Calculated properties

Crystal, Symmetry, System, Theory, Result
CH4, #217, pressurized to 1.5 GPa, r2SCAN+D3(BJ), lowest optical phonon frequency at Γ (imaginary shown as negative) 255.3 cm-1
C2ZnN2Se2, #12, pressurized to 0.5 GPa, MS-PBEl, calculated band gap E_g 1.49 eV